First-principles data

Formula  Symmetry  System  Method  Remark  Defect formation energy [eV]
trigonal Ga<sub>6</sub>Al<sub>2</sub>N<sub>7</sub>P  P3m1  neutral antisite P on the N sublattice (P<sub>N</sub>) (site 5 of 7), 48-atom simulation cell, with respect to the elemental phases  r²SCAN  -  2.38
monoclinic Cs<sub>3</sub>KAg<sub>2</sub>Sb<sub>2</sub>  Pm  neutral antisite K on the Cs sublattice (K<sub>Cs</sub>) (site 3 of 3), 32-atom simulation cell, with respect to the elemental phases  LDA  doubtful: it includes the strain energy of another functional's geometry  0.30
hexagonal Ba<sub>4</sub>Mg<sub>2</sub>RhCu  P-6m2  neutral antisite Mg on the Cu sublattice (Mg<sub>Cu</sub>), 32-atom simulation cell, with respect to the elemental phases  HSE  doubtful: it includes the strain energy of another functional's geometry  0.60
cubic Fe<sub>15</sub>Pd  Pm-3m  neutral antisite Pd on the Fe sublattice (Pd<sub>Fe</sub>) (site 4 of 4), supercell of 32 atoms, under iron-rich conditions  GGA-PBEsol  -  -0.13
AgCu9  Cmmm  neutral Cu vacancy (site 3 of 5), 50-atom cell, Cu-rich  LDA  doubtful: it includes the strain energy of another functional's geometry  1.26
trigonal LaAl<sub>2</sub>Si<sub>2</sub>  P-3m1  neutral interstitial N atom (N<sub>i</sub>), 45-atom simulation cell, with respect to the elemental phases  GGA-PBEsol  -  -0.73
tetragonal CaIrAl<sub>4</sub>Si<sub>2</sub>  P4/mmm  neutral antisite Si on the Al sublattice (Si<sub>Al</sub>), 32-atom simulation cell, with respect to the elemental phases  PET-OMat-S (machine-learned potential)  -  0.51
ZnGa8Al2  P4/mmm  neutral Ga vacancy (site 2 of 3), 33-atom cell, from the pure elements  GGA-PBEsol  doubtful  0.40
Hf<sub>2</sub>TiS<sub>5</sub>Se  -  neutral S monovacancy (V<sub>S</sub>) (site 3 of 5) in a sheet, 27-atom simulation cell, with respect to the elemental phases  GGA-PBEsol  doubtful  2.70
Hf2TiTaN  P4/mmm  neutral Ti-on-Ta antisite, 30-atom cell, from the pure elements  PET-OMAD-S (machine-learned potential)  -  -0.14
Fe3Co3Pt2Ni2  P4mm  neutral Fe vacancy (site 2 of 3), 40-atom cell, from the pure elements  GGA-PBEsol  -  1.76
TiIrO4  Pmn21  neutral Ti-on-Ir antisite, 48-atom cell, from the pure elements  GGA-PBEsol  -  -6.67
orthorhombic RbKAlF<sub>5</sub>  Pmmm  neutral native Rb interstitial (Rb<sub>i</sub>), 32-atom simulation cell, with respect to the elemental phases  r2SCAN+rVV10  doubtful  1.11
tetragonal MgMnAu<sub>14</sub>  P4/mmm  neutral antisite Mg on the Au sublattice (Mg<sub>Au</sub>) (site 3 of 5), 32-atom simulation cell, with respect to the elemental phases  r²SCAN  -  -1.57
monoclinic La<sub>4</sub>IrPdTe<sub>2</sub>  P2/m  neutral Te monovacancy (V<sub>Te</sub>) (site 1 of 2), 32-atom simulation cell, with respect to the elemental phases  r2SCAN+SOC  doubtful: it includes the strain energy of another functional's geometry  3.72
cubic V<sub>6</sub>WSi  Pm-3  neutral vanadium monovacancy (v<sub>V</sub>), 32-atom simulation cell, with respect to the elemental phases  GGA-PBEsol  -  3.05
monoclinic CuZnF<sub>5</sub>  C2/c  neutral F monovacancy (V<sub>F</sub>) (site 1 of 3), 28-atom simulation cell, with respect to the elemental phases  HSE  not the ground state; doubtful: it includes the strain energy of another functional's geometry  1.68
rhombohedral Ga<sub>3</sub>AlAs<sub>3</sub>Sb  R3m  neutral Al monovacancy (V<sub>Al</sub>) (next to 1 As and 3 Sb), 48-atom simulation cell, with respect to the elemental phases  SevenNet-0 (machine-learned potential)  -  1.08
trigonal ZrTa<sub>2</sub>Pt<sub>2</sub>Se<sub>10</sub>  P-3m1  neutral Se monovacancy (V<sub>Se</sub>) (site 5 of 5), 45-atom simulation cell, with respect to the elemental phases  r²SCAN  doubtful: it includes the strain energy of another functional's geometry  1.82
tetragonal CaRuB  P4/nmm  neutral Ru monovacancy (V<sub>Ru</sub>), 24-atom simulation cell, with respect to the elemental phases  GGA-PBEsol  -  2.85
Hf5TiC3N3  P3m1  neutral N vacancy (site 3 of 3), 36-atom cell, from the pure elements  r²SCAN  doubtful  3.55
WTi3O8  Immm  neutral O vacancy (site 1 of 3), 36-atom cell, from the pure elements  LDA  doubtful: it includes the strain energy of another functional's geometry  5.89
rhombohedral K<sub>2</sub>SnTeO<sub>6</sub>  R3  neutral O monovacancy (V<sub>O</sub>) (site 2 of 2), 30-atom simulation cell, with respect to the elemental phases  SevenNet-0 (machine-learned potential)  -  2.62
rhombohedral La<sub>2</sub>PTe  R3m  neutral native Te interstitial (Te<sub>i</sub>), 28-atom simulation cell, with respect to the elemental phases  r2SCAN+rVV10  doubtful: it includes the strain energy of another functional's geometry  0.93